Relaxed structures from a DFT study of a neutral Cd atom on Ga's site in clean GaAs(001)-β2(2×4)

They can include metastable forms and reference structures, such as a clean host or a free molecule. Learned potentials proposed many of the starting structures, and made any amorphous part.

A slab (As88CdGa75H24, net moment 1 μB), relaxed in r2SCAN+rVV10 with the first 56 atoms held:
188
Lattice="15.9741 0 0 0 15.9741 0 0 0 27.5" pbc="T T F"
H 0.833 0 6
H 3.16 0 6
H 7.154 0 6
H 8.82 0 6
H 11.147 0 6
H 15.141 0 6
H 3.16 3.994 6
H 4.827 3.994 6
H 7.154 3.994 6
H 11.147 3.994 6
H 12.814 3.994 6
H 15.141 3.994 6
H 0.833 7.987 6
H 3.16 7.987 6
H 7.154 7.987 6
H 8.82 7.987 6
H 11.147 7.987 6
H 15.141 7.987 6
H 3.16 11.981 6
H 4.827 11.981 6
H 7.154 11.981 6
H 11.147 11.981 6
H 12.814 11.981 6
H 15.141 11.981 6
As 1.997 0 6.994
As 5.99 0 6.994
As 9.984 0 6.994
As 13.977 0 6.994
As 1.997 3.994 6.994
As 5.99 3.994 6.994
As 9.984 3.994 6.994
As 13.977 3.994 6.994
As 1.997 7.987 6.994
As 5.99 7.987 6.994
As 9.984 7.987 6.994
As 13.977 7.987 6.994
As 1.997 11.981 6.994
As 5.99 11.981 6.994
As 9.984 11.981 6.994
As 13.977 11.981 6.994
Ga 1.997 1.997 8.406
Ga 5.99 1.997 8.406
Ga 9.984 1.997 8.406
Ga 13.977 1.997 8.406
Ga 1.997 5.99 8.406
Ga 5.99 5.99 8.406
Ga 9.984 5.99 8.406
Ga 13.977 5.99 8.406
Ga 1.997 9.984 8.406
Ga 5.99 9.984 8.406
Ga 9.984 9.984 8.406
Ga 13.977 9.984 8.406
Ga 1.997 13.977 8.406
Ga 5.99 13.977 8.406
Ga 9.984 13.977 8.406
Ga 13.977 13.977 8.406
As 0.019 2.018 9.821
As 4.007 1.963 9.826
As 8.013 2.022 9.827
As 12.001 1.958 9.819
As 0.019 5.969 9.811
As 4.015 6.026 9.806
As 8.003 5.963 9.806
As 11.999 6.031 9.809
As 12.002 9.948 9.815
As 0.019 10.001 9.822
As 4.005 9.95 9.823
As 8.012 10.007 9.825
As 0.019 13.96 9.812
As 4.013 14.012 9.802
As 8.003 13.954 9.804
As 12.002 14.015 9.805
Ga 0.041 -0.002 11.237
Ga 0.084 4 11.246
Ga 4.039 4.009 11.201
Ga 12.021 4.001 11.187
Ga 0.041 7.976 11.237
Ga 8.038 7.971 11.222
Ga 0.08 11.987 11.239
Ga 4.025 11.995 11.191
Ga 8.082 11.994 11.248
Ga 12.024 11.987 11.182
Ga 8.04 15.961 11.223
Ga 8.087 4.007 11.26
Ga 4.074 7.974 11.273
Ga 12.08 7.986 11.276
Ga 4.076 15.959 11.271
Ga 12.082 15.964 11.275
As 2.066 4.027 12.64
As 6.049 3.994 12.601
As 10.08 4.024 12.65
As 14.027 4.012 12.592
As 10.05 7.964 12.635
As 2.059 12.013 12.636
As 6.04 11.982 12.585
As 10.074 12.013 12.639
As 14.024 11.999 12.589
As 10.054 15.931 12.635
As 2.052 7.947 12.656
As 6.063 7.985 12.664
As 14.055 7.964 12.699
As 2.055 15.948 12.653
As 6.064 15.971 12.664
As 14.055 15.962 12.7
Ga 2.102 2.018 14.006
Ga 10.008 1.987 13.992
Ga 14.03 2.049 14.041
Ga 2.081 9.996 13.992
Ga 6.048 10.013 14.036
Ga 10.006 9.995 13.996
Ga 14.025 10.028 14.026
Ga 6.051 13.946 14.037
Ga 6.077 2.019 14.055
Ga 14.032 5.936 14.11
Ga 6.078 5.966 14.054
Ga 10.096 5.993 14.131
Ga 14.028 13.931 14.097
Ga 1.991 13.963 14.129
Ga 10.102 13.962 14.135
Ga 2.006 5.966 14.15
As 0.113 2.046 15.363
As 8.067 2.023 15.416
As 11.988 2.046 15.382
As 8.066 5.969 15.436
As 0.097 10.028 15.36
As 4.051 10.026 15.43
As 11.986 10.017 15.373
As 8.037 10.052 15.438
As 4.051 13.932 15.445
As 4.071 2.065 15.451
As 4.068 5.92 15.467
As 8.042 13.911 15.455
As 15.969 5.948 15.607
As 12.102 5.955 15.612
As 15.962 13.943 15.592
As 12.101 13.954 15.606
Ga 4.046 0.013 16.749
Ga 8.052 0.006 16.729
Ga 4.042 7.981 16.75
Ga 8.047 7.993 16.731
Ga 12.264 0.128 16.845
Ga 15.796 0.121 16.817
Ga 12.256 8.101 16.845
Ga 15.79 8.106 16.822
Ga 4.1 11.976 16.941
Ga 12.216 3.872 17.013
Ga 15.901 3.862 16.995
Ga 4.127 3.99 17.024
Ga 12.178 11.859 16.977
Ga 15.87 11.859 16.969
Ga 7.987 11.978 16.961
Cd 8.095 3.99 17.149
As 1.95 0.018 18.081
As 6.044 0.033 18.094
As 10.13 0.037 18.101
As 1.946 7.998 18.084
As 6.039 7.962 18.096
As 10.124 7.988 18.102
As 14.048 0.693 18.43
As 2.054 3.982 18.415
As 14.034 8.7 18.426
As 2.051 11.968 18.361
As 10.024 11.971 18.397
As 14.072 3.217 18.495
As 14.028 11.226 18.482
As 6.034 11.972 18.49
As 5.958 3.985 18.664
As 10.292 3.99 18.679
Ga 2.619 14.107 19.422
Ga 9.435 14.13 19.433
Ga 2.639 1.846 19.497
Ga 9.456 1.88 19.521
Ga 2.62 6.14 19.469
Ga 9.465 6.115 19.491
Ga 9.412 9.839 19.464
Ga 2.635 9.853 19.453
Ga 6.015 9.766 19.732
Ga 6.021 14.187 19.714
Ga 5.975 1.777 19.818
Ga 5.976 6.2 19.803
As 4.061 14.646 21.234
As 7.967 14.695 21.226
As 4.04 1.173 21.304
As 7.954 1.227 21.269
As 7.96 6.738 21.251
As 4.032 6.787 21.282
As 7.953 9.245 21.251
As 4.065 9.289 21.261

A slab (As88CdGa75H24, net moment 1 μB), relaxed in r2SCAN+rVV10 with the first 56 atoms held:
188
Lattice="15.9741 0 0 0 15.9741 0 0 0 27.5" pbc="T T F"
H 0.833 0 6
H 3.16 0 6
H 7.154 0 6
H 8.82 0 6
H 11.147 0 6
H 15.141 0 6
H 3.16 3.994 6
H 4.827 3.994 6
H 7.154 3.994 6
H 11.147 3.994 6
H 12.814 3.994 6
H 15.141 3.994 6
H 0.833 7.987 6
H 3.16 7.987 6
H 7.154 7.987 6
H 8.82 7.987 6
H 11.147 7.987 6
H 15.141 7.987 6
H 3.16 11.981 6
H 4.827 11.981 6
H 7.154 11.981 6
H 11.147 11.981 6
H 12.814 11.981 6
H 15.141 11.981 6
As 1.997 0 6.994
As 5.99 0 6.994
As 9.984 0 6.994
As 13.977 0 6.994
As 1.997 3.994 6.994
As 5.99 3.994 6.994
As 9.984 3.994 6.994
As 13.977 3.994 6.994
As 1.997 7.987 6.994
As 5.99 7.987 6.994
As 9.984 7.987 6.994
As 13.977 7.987 6.994
As 1.997 11.981 6.994
As 5.99 11.981 6.994
As 9.984 11.981 6.994
As 13.977 11.981 6.994
Ga 1.997 1.997 8.406
Ga 5.99 1.997 8.406
Ga 9.984 1.997 8.406
Ga 13.977 1.997 8.406
Ga 1.997 5.99 8.406
Ga 5.99 5.99 8.406
Ga 9.984 5.99 8.406
Ga 13.977 5.99 8.406
Ga 1.997 9.984 8.406
Ga 5.99 9.984 8.406
Ga 9.984 9.984 8.406
Ga 13.977 9.984 8.406
Ga 1.997 13.977 8.406
Ga 5.99 13.977 8.406
Ga 9.984 13.977 8.406
Ga 13.977 13.977 8.406
As 0.021 2.018 9.817
As 4.008 1.965 9.829
As 8.009 2.015 9.822
As 12 1.951 9.821
As 0.019 5.967 9.814
As 4.015 6.036 9.809
As 8.005 5.962 9.811
As 11.999 6.038 9.815
As 4.009 9.945 9.829
As 12.001 9.937 9.825
As 0.019 10.007 9.824
As 8.015 10.006 9.832
As 8.004 13.941 9.808
As 0.021 13.958 9.808
As 4.017 14.025 9.807
As 11.999 14.023 9.812
Ga 0.103 3.994 11.232
Ga 4.031 4.016 11.192
Ga 8.087 3.996 11.238
Ga 12.033 3.999 11.173
Ga 0.041 7.982 11.232
Ga 8.061 7.971 11.228
Ga 0.111 11.992 11.231
Ga 4.051 12 11.18
Ga 12.036 11.986 11.175
Ga 0.045 15.969 11.223
Ga 8.044 15.953 11.211
Ga 4.095 7.975 11.283
Ga 12.089 7.981 11.297
Ga 8.11 11.987 11.255
Ga 4.096 15.969 11.276
Ga 12.084 15.968 11.287
As 6.049 3.992 12.589
As 10.072 3.999 12.623
As 14.046 4 12.571
As 2.088 12.029 12.63
As 6.063 11.979 12.591
As 14.05 12.016 12.572
As 2.062 15.962 12.645
As 2.065 4.044 12.651
As 10.059 7.945 12.681
As 2.058 7.962 12.656
As 6.088 7.982 12.684
As 14.065 7.969 12.721
As 10.098 12 12.654
As 10.04 15.93 12.651
As 6.085 15.971 12.682
As 14.065 15.958 12.702
Ga 2.089 2.027 13.996
Ga 6.061 2.03 14.045
Ga 10.015 1.997 13.992
Ga 14.035 2.047 14.025
Ga 6.061 5.949 14.044
Ga 2.126 10.016 13.978
Ga 6.091 10.015 14.045
Ga 10.076 9.991 14.033
Ga 14.067 10.059 14.012
Ga 6.075 13.938 14.043
Ga 10.105 5.925 14.122
Ga 14.036 5.912 14.091
Ga 1.981 5.99 14.15
Ga 14.045 13.93 14.098
Ga 2.023 13.982 14.11
Ga 10.122 13.954 14.136
As 0.145 10.094 15.346
As 11.991 1.978 15.371
As 0.106 2.08 15.371
As 4.06 2.052 15.44
As 4.086 10.037 15.435
As 12.072 10.103 15.391
As 8.053 2.053 15.45
As 12.1 5.794 15.545
As 4.053 5.936 15.454
As 8.053 5.922 15.467
As 8.081 10.027 15.459
As 4.072 13.929 15.451
As 8.069 13.905 15.47
As 15.946 5.999 15.635
As 0.025 13.996 15.573
As 12.118 13.954 15.618
Ga 4.056 0.007 16.746
Ga 4.055 7.99 16.739
Ga 8.077 15.971 16.748
Ga 12.292 0.099 16.847
Ga 15.808 0.154 16.82
Ga 8.039 7.975 16.771
Ga 15.878 8.197 16.829
Cd 12.245 7.975 16.851
Ga 15.971 11.941 16.942
Ga 12.176 3.798 16.971
Ga 15.86 3.896 16.996
Ga 4.102 3.991 16.964
Ga 7.999 3.986 16.985
Ga 12.177 11.903 17.021
Ga 4.141 11.979 16.953
Ga 8.024 11.96 16.985
As 1.965 0.027 18.091
As 6.063 0.003 18.086
As 10.156 0.005 18.114
As 1.988 8.012 18.102
As 6.03 7.986 18.106
As 10.036 7.97 18.202
As 14.056 0.696 18.441
As 2.057 3.983 18.4
As 10.021 3.985 18.44
As 14.135 8.978 18.387
As 2.107 11.988 18.392
As 14.02 3.219 18.5
As 6.038 3.986 18.52
As 14.133 11.41 18.477
As 10.035 11.937 18.467
As 6.066 11.966 18.521
Ga 2.661 14.137 19.444
Ga 9.43 1.85 19.483
Ga 2.67 1.862 19.48
Ga 2.629 6.122 19.454
Ga 9.342 6.108 19.529
Ga 2.665 9.861 19.481
Ga 9.456 14.111 19.465
Ga 9.352 9.813 19.556
Ga 6.055 14.185 19.735
Ga 6.052 1.777 19.753
Ga 6.012 6.195 19.76
Ga 6.027 9.761 19.774
As 4.106 14.713 21.247
As 4.113 1.245 21.27
As 7.987 1.235 21.274
As 4.056 6.726 21.261
As 7.901 6.705 21.344
As 4.076 9.236 21.288
As 7.992 14.703 21.255
As 7.907 9.216 21.361

A slab (As88CdGa75H24, net moment 1 μB), relaxed in r2SCAN+rVV10 with the first 56 atoms held:
188
Lattice="15.9741 0 0 0 15.9741 0 0 0 27.5" pbc="T T F"
H 0.833 0 6
H 3.16 0 6
H 7.154 0 6
H 8.82 0 6
H 11.147 0 6
H 15.141 0 6
H 3.16 3.994 6
H 4.827 3.994 6
H 7.154 3.994 6
H 11.147 3.994 6
H 12.814 3.994 6
H 15.141 3.994 6
H 0.833 7.987 6
H 3.16 7.987 6
H 7.154 7.987 6
H 8.82 7.987 6
H 11.147 7.987 6
H 15.141 7.987 6
H 3.16 11.981 6
H 4.827 11.981 6
H 7.154 11.981 6
H 11.147 11.981 6
H 12.814 11.981 6
H 15.141 11.981 6
As 1.997 0 6.994
As 5.99 0 6.994
As 9.984 0 6.994
As 13.977 0 6.994
As 1.997 3.994 6.994
As 5.99 3.994 6.994
As 9.984 3.994 6.994
As 13.977 3.994 6.994
As 1.997 7.987 6.994
As 5.99 7.987 6.994
As 9.984 7.987 6.994
As 13.977 7.987 6.994
As 1.997 11.981 6.994
As 5.99 11.981 6.994
As 9.984 11.981 6.994
As 13.977 11.981 6.994
Ga 1.997 1.997 8.406
Ga 5.99 1.997 8.406
Ga 9.984 1.997 8.406
Ga 13.977 1.997 8.406
Ga 1.997 5.99 8.406
Ga 5.99 5.99 8.406
Ga 9.984 5.99 8.406
Ga 13.977 5.99 8.406
Ga 1.997 9.984 8.406
Ga 5.99 9.984 8.406
Ga 9.984 9.984 8.406
Ga 13.977 9.984 8.406
Ga 1.997 13.977 8.406
Ga 5.99 13.977 8.406
Ga 9.984 13.977 8.406
Ga 13.977 13.977 8.406
As 0.019 2.021 9.823
As 4.009 1.957 9.83
As 8.015 2.03 9.831
As 12 1.956 9.825
As 0.019 5.962 9.813
As 4.016 6.029 9.81
As 8.005 5.958 9.811
As 11.999 6.035 9.814
As 4.008 9.936 9.83
As 12 9.94 9.822
As 0.02 10.009 9.819
As 8.009 10.019 9.823
As 0.021 13.945 9.808
As 4.018 14.016 9.808
As 8.004 13.954 9.808
As 11.998 14.023 9.812
Ga 0.095 3.997 11.247
Ga 4.045 4.008 11.19
Ga 12.034 4.002 11.183
Ga 0.047 7.982 11.215
Ga 8.036 7.98 11.202
Ga 0.093 11.982 11.242
Ga 4.041 11.988 11.182
Ga 8.097 12 11.249
Ga 12.03 11.987 11.173
Ga 0.057 15.96 11.211
Ga 8.055 15.966 11.216
Ga 8.115 4.008 11.265
Ga 4.087 7.965 11.287
Ga 12.084 7.982 11.287
Ga 4.108 15.959 11.275
Ga 12.088 15.969 11.286
As 2.078 4.022 12.643
As 6.062 3.995 12.597
As 14.037 4.012 12.599
As 10.028 7.977 12.635
As 2.076 11.995 12.633
As 6.054 11.981 12.591
As 10.084 12.022 12.643
As 14.03 11.995 12.589
As 2.071 15.929 12.638
As 6.095 0.004 12.685
As 10.1 4.035 12.669
As 2.049 7.939 12.657
As 6.082 7.98 12.683
As 14.074 7.973 12.692
As 14.081 15.941 12.687
As 10.052 15.952 12.661
Ga 2.132 1.997 13.974
Ga 10.08 2.014 14.025
Ga 14.062 2.024 14.008
Ga 2.083 9.984 13.991
Ga 6.059 10.015 14.042
Ga 10.013 10.009 13.991
Ga 14.031 10.028 14.026
Ga 6.076 13.944 14.04
Ga 6.098 2.036 14.055
Ga 1.989 5.959 14.146
Ga 6.07 5.952 14.055
Ga 10.115 6.017 14.125
Ga 14.029 5.953 14.095
Ga 2.019 13.942 14.107
Ga 14.04 13.923 14.094
Ga 10.121 13.965 14.134
As 0.147 1.999 15.337
As 4.088 2.046 15.44
As 12.07 1.986 15.386
As 0.102 10.007 15.37
As 4.055 10.026 15.432
As 8.05 10.041 15.449
As 11.985 10.062 15.374
As 4.069 13.92 15.443
As 8.093 2.074 15.47
As 4.057 5.933 15.459
As 8.065 5.927 15.48
As 8.069 13.927 15.47
As 15.953 5.919 15.626
As 12.103 6.08 15.562
As 0.019 13.89 15.571
As 12.115 13.938 15.62
Ga 4.039 7.986 16.749
Ga 4.079 15.97 16.737
Ga 8.089 0.015 16.761
Ga 15.881 0.054 16.77
Ga 8.062 7.991 16.762
Ga 15.773 8.088 16.828
Ga 12.257 8.158 16.825
Ga 12.26 0.088 16.854
Ga 4.105 11.971 16.943
Ga 0.036 3.801 16.978
Ga 4.12 3.987 16.964
Ga 7.982 3.999 17.023
Ga 15.883 11.833 16.98
Ga 12.201 11.869 16.987
Ga 8.007 11.978 16.97
Cd 11.995 3.982 17.085
As 6.07 0 18.095
As 1.941 8 18.085
As 6.042 7.995 18.095
As 10.128 7.99 18.144
As 1.994 15.967 18.082
As 10.148 0.055 18.168
As 14.123 2.979 18.348
As 14.131 0.549 18.4
As 2.103 3.97 18.422
As 14.023 8.702 18.435
As 2.069 11.958 18.386
As 10.043 11.975 18.41
As 6.023 3.987 18.546
As 14.042 11.226 18.5
As 6.039 11.971 18.492
As 9.873 4.011 18.627
Ga 2.632 6.146 19.449
Ga 2.653 14.094 19.443
Ga 2.667 1.828 19.48
Ga 2.649 9.836 19.47
Ga 9.413 9.857 19.486
Ga 9.449 14.115 19.462
Ga 9.343 1.843 19.593
Ga 9.343 6.191 19.564
Ga 6.018 9.784 19.746
Ga 6.037 14.165 19.727
Ga 6.03 1.762 19.775
Ga 6.024 6.219 19.762
As 4.092 14.683 21.248
As 4.086 1.215 21.284
As 4.066 6.729 21.259
As 7.91 6.828 21.341
As 4.08 9.235 21.271
As 7.942 9.328 21.288
As 7.968 14.63 21.262
As 7.915 1.156 21.355

A slab (As88CdGa75H24, net moment 1 μB), relaxed in r2SCAN+rVV10 with the first 56 atoms held:
188
Lattice="15.9741 0 0 0 15.9741 0 0 0 27.5" pbc="T T F"
H 0.833 0 6
H 3.16 0 6
H 7.154 0 6
H 8.82 0 6
H 11.147 0 6
H 15.141 0 6
H 3.16 3.994 6
H 4.827 3.994 6
H 7.154 3.994 6
H 11.147 3.994 6
H 12.814 3.994 6
H 15.141 3.994 6
H 0.833 7.987 6
H 3.16 7.987 6
H 7.154 7.987 6
H 8.82 7.987 6
H 11.147 7.987 6
H 15.141 7.987 6
H 3.16 11.981 6
H 4.827 11.981 6
H 7.154 11.981 6
H 11.147 11.981 6
H 12.814 11.981 6
H 15.141 11.981 6
As 1.997 0 6.994
As 5.99 0 6.994
As 9.984 0 6.994
As 13.977 0 6.994
As 1.997 3.994 6.994
As 5.99 3.994 6.994
As 9.984 3.994 6.994
As 13.977 3.994 6.994
As 1.997 7.987 6.994
As 5.99 7.987 6.994
As 9.984 7.987 6.994
As 13.977 7.987 6.994
As 1.997 11.981 6.994
As 5.99 11.981 6.994
As 9.984 11.981 6.994
As 13.977 11.981 6.994
Ga 1.997 1.997 8.406
Ga 5.99 1.997 8.406
Ga 9.984 1.997 8.406
Ga 13.977 1.997 8.406
Ga 1.997 5.99 8.406
Ga 5.99 5.99 8.406
Ga 9.984 5.99 8.406
Ga 13.977 5.99 8.406
Ga 1.997 9.984 8.406
Ga 5.99 9.984 8.406
Ga 9.984 9.984 8.406
Ga 13.977 9.984 8.406
Ga 1.997 13.977 8.406
Ga 5.99 13.977 8.406
Ga 9.984 13.977 8.406
Ga 13.977 13.977 8.406
As 3.996 1.948 9.81
As 0.019 2.021 9.822
As 8.022 2.01 9.812
As 12 1.96 9.822
As 0.02 5.971 9.812
As 4.015 6.026 9.81
As 8.004 5.967 9.81
As 12 6.034 9.813
As 12.001 9.942 9.823
As 0.02 10 9.823
As 3.998 9.962 9.815
As 8.021 10.022 9.813
As 0.019 13.956 9.813
As 4.014 14.013 9.808
As 8.003 13.955 9.808
As 11.999 14.022 9.812
Ga 0.09 4.001 11.25
Ga 4.032 3.985 11.18
Ga 8.076 3.988 11.239
Ga 12.021 4.002 11.189
Ga 0.048 7.977 11.242
Ga 8.031 7.995 11.21
Ga 0.087 11.985 11.243
Ga 4.03 11.997 11.198
Ga 12.027 11.988 11.182
Ga 0.041 15.971 11.233
Ga 8.035 15.962 11.224
Ga 12.075 -0.001 11.289
Ga 4.08 7.989 11.269
Ga 12.069 7.98 11.295
Ga 8.084 11.997 11.252
Ga 4.078 15.961 11.28
As 6.04 3.909 12.521
As 2.069 4.038 12.646
As 10.069 4.037 12.644
As 14.029 4.017 12.594
As 6.073 8.073 12.614
As 2.063 12.01 12.646
As 6.045 12.001 12.597
As 10.078 12.011 12.643
As 14.03 11.999 12.593
As 2.057 7.943 12.666
As 10.033 7.945 12.662
As 14.058 7.968 12.704
As 2.05 15.948 12.659
As 10.038 15.948 12.658
As 6.069 15.962 12.682
As 14.058 15.961 12.704
Ga 2.089 2.024 14.003
Ga 6.047 2.029 14.031
Ga 10.01 2.024 14.001
Ga 14.037 2.052 14.036
Ga 2.09 9.992 14.003
Ga 6.051 10.027 14.03
Ga 10.013 9.992 13.999
Ga 14.038 10.03 14.034
Ga 6.052 13.947 14.046
Ga 14.038 5.941 14.111
Cd 6.046 5.952 14.069
Ga 14.04 13.929 14.101
Ga 1.996 13.962 14.136
Ga 10.108 13.961 14.134
Ga 1.971 5.968 14.178
Ga 10.129 5.97 14.172
As 11.993 2.041 15.379
As 0.107 2.053 15.379
As 8.043 2.073 15.447
As 0.107 10.032 15.377
As 4.057 10.018 15.448
As 8.047 10.03 15.446
As 11.995 10.021 15.377
As 4.055 2.064 15.45
As 3.952 5.931 15.549
As 8.15 5.928 15.543
As 4.053 13.926 15.461
As 8.052 13.919 15.459
As 12.132 5.961 15.624
As 15.943 5.956 15.628
As 12.109 13.949 15.606
As 15.97 13.945 15.608
Ga 4.04 0.013 16.75
Ga 8.062 0.014 16.739
Ga 12.278 0.121 16.837
Ga 15.799 0.125 16.83
Ga 3.997 7.983 16.793
Ga 8.1 7.986 16.782
Ga 12.281 8.11 16.848
Ga 15.791 8.114 16.842
Ga 12.196 3.869 16.999
Ga 15.877 3.871 17.008
Ga 4.06 3.994 17.01
Ga 8.035 3.995 17.011
Ga 12.194 11.859 16.982
Ga 15.884 11.861 16.99
Ga 4.104 11.967 16.959
Ga 8.001 11.969 16.966
As 1.954 0.019 18.103
As 6.053 0.006 18.083
As 10.144 0.02 18.099
As 6.052 7.986 18.081
As 1.914 8.021 18.16
As 10.179 8.022 18.154
As 14.04 0.698 18.438
As 14.038 8.711 18.445
As 2.068 11.969 18.403
As 10.039 11.971 18.405
As 14.034 3.222 18.509
As 2.032 3.968 18.467
As 6.048 3.984 18.518
As 10.067 3.97 18.462
As 14.036 11.235 18.498
As 6.051 11.965 18.504
Ga 2.649 14.117 19.443
Ga 9.454 14.119 19.443
Ga 2.645 1.845 19.515
Ga 9.454 1.847 19.51
Ga 2.629 6.134 19.479
Ga 9.468 6.135 19.476
Ga 2.647 9.857 19.515
Ga 9.454 9.858 19.514
Ga 6.052 6.201 19.737
Ga 6.051 9.758 19.747
Ga 6.053 14.178 19.722
Ga 6.052 1.779 19.755
As 4.109 14.69 21.238
As 7.996 14.692 21.239
As 4.119 1.222 21.277
As 7.985 1.224 21.277
As 4.108 6.729 21.254
As 7.995 6.729 21.256
As 4.121 9.237 21.279
As 7.982 9.237 21.279

A slab (As88CdGa75H24, net moment 1 μB), relaxed in r2SCAN+rVV10 with the first 56 atoms held:
188
Lattice="15.9741 0 0 0 15.9741 0 0 0 27.5" pbc="T T F"
H 0.833 0 6
H 3.16 0 6
H 7.154 0 6
H 8.82 0 6
H 11.147 0 6
H 15.141 0 6
H 3.16 3.994 6
H 4.827 3.994 6
H 7.154 3.994 6
H 11.147 3.994 6
H 12.814 3.994 6
H 15.141 3.994 6
H 0.833 7.987 6
H 3.16 7.987 6
H 7.154 7.987 6
H 8.82 7.987 6
H 11.147 7.987 6
H 15.141 7.987 6
H 3.16 11.981 6
H 4.827 11.981 6
H 7.154 11.981 6
H 11.147 11.981 6
H 12.814 11.981 6
H 15.141 11.981 6
As 1.997 0 6.994
As 5.99 0 6.994
As 9.984 0 6.994
As 13.977 0 6.994
As 1.997 3.994 6.994
As 5.99 3.994 6.994
As 9.984 3.994 6.994
As 13.977 3.994 6.994
As 1.997 7.987 6.994
As 5.99 7.987 6.994
As 9.984 7.987 6.994
As 13.977 7.987 6.994
As 1.997 11.981 6.994
As 5.99 11.981 6.994
As 9.984 11.981 6.994
As 13.977 11.981 6.994
Ga 1.997 1.997 8.406
Ga 5.99 1.997 8.406
Ga 9.984 1.997 8.406
Ga 13.977 1.997 8.406
Ga 1.997 5.99 8.406
Ga 5.99 5.99 8.406
Ga 9.984 5.99 8.406
Ga 13.977 5.99 8.406
Ga 1.997 9.984 8.406
Ga 5.99 9.984 8.406
Ga 9.984 9.984 8.406
Ga 13.977 9.984 8.406
Ga 1.997 13.977 8.406
Ga 5.99 13.977 8.406
Ga 9.984 13.977 8.406
Ga 13.977 13.977 8.406
As 0.018 2.024 9.822
As 4.006 1.958 9.829
As 8.011 2.014 9.827
As 12 1.956 9.822
As 7.991 5.944 9.789
As 0.018 5.974 9.811
As 4.014 6.039 9.809
As 12.008 6.027 9.795
As 4.008 9.95 9.83
As 12 9.943 9.825
As 0.019 10.013 9.822
As 8.015 10.004 9.834
As 0.02 13.962 9.811
As 4.017 14.02 9.811
As 7.999 13.964 9.804
As 12.009 14.043 9.801
Ga 0.041 0.001 11.23
Ga 0.087 4.008 11.241
Ga 4.03 4.016 11.187
Ga 8.086 4.004 11.249
Ga 12.027 4.005 11.176
Ga 8.043 7.941 11.205
Ga 0.037 7.987 11.23
Ga 0.093 11.993 11.243
Ga 4.041 11.997 11.197
Ga 12.045 12.007 11.162
Ga 8.04 15.963 11.232
Ga 12.081 0.003 11.295
Ga 4.089 7.98 11.288
Ga 12.079 7.962 11.273
Ga 8.091 11.99 11.256
Ga 4.086 15.964 11.286
As 2.064 4.034 12.641
As 6.042 4.001 12.592
As 10.078 4.006 12.639
As 14.028 4.025 12.591
As 10.044 7.852 12.577
As 2.07 12.023 12.644
As 6.051 11.979 12.606
As 14.039 12.009 12.594
As 10.109 12.139 12.585
As 6.074 0 12.69
As 2.05 7.966 12.655
As 6.083 8 12.686
As 14.056 7.989 12.704
As 2.052 15.948 12.659
As 10.041 15.965 12.664
As 14.063 15.966 12.709
Ga 2.086 2.022 13.998
Ga 6.054 2.039 14.048
Ga 10.015 2.018 14.004
Ga 14.036 2.059 14.029
Ga 6.052 5.967 14.042
Ga 2.078 10.009 14
Cd 9.954 9.978 13.98
Ga 1.991 5.984 14.134
Ga 10.103 5.957 14.108
Ga 14.034 5.96 14.096
Ga 6.022 10.021 14.084
Ga 14.059 10.046 14.051
Ga 6.064 13.943 14.055
Ga 14.042 13.935 14.106
Ga 1.997 13.966 14.141
Ga 10.121 13.992 14.147
As 0.106 2.061 15.374
As 4.054 2.056 15.444
As 11.996 2.053 15.379
As 0.122 10.054 15.388
As 12.073 10.085 15.417
As 8.046 2.068 15.451
As 4.049 5.948 15.456
As 8.05 5.951 15.456
As 4.021 10.044 15.457
As 7.937 10.077 15.538
As 4.057 13.93 15.464
As 8.057 13.919 15.475
As 12.101 5.984 15.599
As 15.963 5.97 15.607
As 12.122 13.968 15.627
As 15.972 13.955 15.617
Ga 4.042 0.011 16.755
Ga 8.059 0.011 16.751
Ga 12.285 0.142 16.844
Ga 15.794 0.139 16.831
Ga 4.025 7.996 16.762
Ga 8.014 8.006 16.764
Ga 12.274 8.13 16.833
Ga 15.798 8.123 16.832
Ga 12.195 3.896 16.977
Ga 15.878 3.89 16.986
Ga 4.102 4.002 16.963
Ga 7.994 4.012 16.97
Ga 12.245 11.887 17.027
Ga 15.891 11.877 17.008
Ga 4.104 11.987 16.981
Ga 7.96 11.994 17.021
As 1.951 0.028 18.101
As 6.048 0.009 18.096
As 10.147 0.029 18.106
As 1.942 8.01 18.117
As 6.019 7.975 18.12
As 10.131 8.028 18.087
As 14.044 0.734 18.445
As 2.061 3.996 18.399
As 10.037 4.003 18.402
As 14.045 8.711 18.443
As 2.07 11.987 18.423
As 10.041 11.988 18.415
As 14.035 3.259 18.496
As 6.043 3.998 18.514
As 14.078 11.248 18.557
As 6.022 11.999 18.565
Ga 9.443 6.154 19.436
Ga 2.658 1.873 19.475
Ga 9.43 1.875 19.474
Ga 2.632 6.136 19.465
Ga 2.654 9.852 19.496
Ga 9.425 9.862 19.479
Ga 2.643 14.141 19.467
Ga 9.448 14.131 19.46
Ga 6.041 1.795 19.748
Ga 6.02 6.194 19.767
Ga 6.028 9.769 19.766
Ga 6.028 14.21 19.769
As 7.991 6.728 21.242
As 4.1 1.28 21.272
As 7.982 1.268 21.265
As 4.07 6.717 21.276
As 4.09 9.227 21.29
As 7.977 9.236 21.268
As 4.083 14.749 21.269
As 7.992 14.735 21.254
